Q: What does r2SCAN meta-GGA give for CuAgPO3 (Pc)?
A: The heat of formation is -1.28 eV atom⁻¹.

Q: What does MACE-MPA-0 (machine-learned potential) give for Ca3In2O6 (I4/mmm)?
A: The heat of formation is -2.27 eV atom⁻¹.

Task: estimate the DFT-LDA result for CrGa2 (P6/mmm) (remark: doubtful: it relaxed to a cell whose proportions differ from the given one's by over 8%).
Answer: heat of formation 0.18 eV atom⁻¹

Task: estimate the revTPSS result for PdPtOCl2 (C2/c) (remark: doubtful: it includes the strain energy of another functional's geometry).
Answer: heat of formation -0.26 eV atom⁻¹

Task: estimate the HSE06 hybrid DFT result for Mn7Ru (Im-3m) (remark: doubtful).
Answer: heat of formation 0.23 eV atom⁻¹

Q: What does HSE06 hybrid DFT give for HfRh (Pmma)?
A: The heat of formation is -1.00 eV atom⁻¹.
As measured, HfRh (phase not stated) has a formation enthalpy of -191.6 kJ/mol (calorimeter at 1400 K, high-temperature mixing calorimetry).

Task: estimate the DFT-LDA result for ZrTaTi2V2Ru2 (P-4m2) (remark: doubtful: it includes the strain energy of another functional's geometry).
Answer: heat of formation -0.23 eV atom⁻¹

Task: estimate the DFT (PBEsol) result for Cs2Rb2Mg4Sb3As (I4mm).
Answer: heat of formation -0.61 eV atom⁻¹

Q: What does MACE-MPA-0 (machine-learned potential) give for AgRbLi2Te2 (P4mm)?
A: The heat of formation is -0.78 eV atom⁻¹.

Task: estimate the mBEEF result for BaPd2Al5 (Immm) (remark: doubtful: it includes the strain energy of another functional's geometry).
Answer: heat of formation -0.71 eV atom⁻¹

Q: What does MACE-MPA-0 (machine-learned potential) give for Pb2ErNbO6 (Fm-3m)?
A: The heat of formation is -2.36 eV atom⁻¹.

Q: What does r2SCAN meta-GGA give for Pb4AsSbBr2 (P2/m)?
A: The heat of formation is -0.53 eV atom⁻¹.

Task: estimate the DFT-LDA result for PtAgCu2Al6 (P3m1).
Answer: heat of formation -0.36 eV atom⁻¹

Q: What does DFT (PBEsol) give for Mn2Fe3Pd3 (R-3m) (remark: not the ground state)?
A: The heat of formation is 0.15 eV atom⁻¹.

Q: What does DFT (PBEsol) give for SrNbSb2 (R-3m)?
A: The heat of formation is -0.42 eV atom⁻¹.

Q: What does MACE-MPA-0 (machine-learned potential) give for Ag3PTe4 (P-43m)?
A: The heat of formation is 0.01 eV atom⁻¹.

Q: What does r2SCAN+D3(BJ) give for C6H8B2O4 (P-1)?
A: The heat of formation is -0.77 eV atom⁻¹.

Task: estimate the vdW-DF2 result for Pd3Ni3Ag2AuGa6 (R3) (remark: doubtful: it includes the strain energy of another functional's geometry).
Answer: heat of formation -0.04 eV atom⁻¹

Q: What does r2SCAN+rVV10 give for tetragonal bilayer Ruddlesden–Popper La3Ni2O7?
A: The heat of formation is -2.83 eV atom⁻¹.

Q: What does BLYP give for CsAu2PO4 (I-42m) (remark: doubtful: it includes the strain energy of another functional's geometry)?
A: The heat of formation is -1.10 eV atom⁻¹.

Q: What does DFT (PBEsol) give for ordered PbSe0.8Te0.2 (Immm)?
A: The heat of formation is -0.50 eV atom⁻¹.

Q: What does PET-OMat-S (machine-learned potential) give for Pb2MgSbAs (Cmc2_1)?
A: The heat of formation is -0.14 eV atom⁻¹.

Q: What does HSE06 hybrid DFT give for Ir7NiGe4 (C2/m)?
A: The heat of formation is -0.21 eV atom⁻¹.

Task: estimate the DFT-LDA result for RhNiAl2 (Fm-3m).
Answer: heat of formation -0.83 eV atom⁻¹

Task: estimate the r2SCAN meta-GGA result for Sn2Cd3Se2Te3 (R-3m).
Answer: heat of formation -0.42 eV atom⁻¹

Q: What does HSE06 hybrid DFT give for SrPdSb (P6_3/mmc)?
A: The heat of formation is -1.06 eV atom⁻¹.

Q: What does BEEF-vdW give for ordered Hf0.5Ti0.5Se2 (C2/c) (remark: doubtful: it includes the strain energy of another functional's geometry)?
A: The heat of formation is -1.19 eV atom⁻¹.

Task: estimate the DFT (PBEsol) result for Cs2Rb2AuBr2Cl (P2/m).
Answer: heat of formation -1.45 eV atom⁻¹

Task: estimate the DFT-LDA result for HfPtO4 (I4_1md) (remark: doubtful: it includes the strain energy of another functional's geometry).
Answer: heat of formation -2.29 eV atom⁻¹

Q: What does HSE06 hybrid DFT give for ordered PtGe0.5Sn0.5 (Fdd2) (remark: doubtful: it includes the strain energy of another functional's geometry)?
A: The heat of formation is -0.61 eV atom⁻¹.

Task: estimate the DFT (PBEsol) result for Mg3S2Se (R3m).
Answer: heat of formation -1.35 eV atom⁻¹

Task: estimate the SevenNet-l3i5 (machine-learned potential) result for Na5InF8 (R-3m).
Answer: heat of formation -2.73 eV atom⁻¹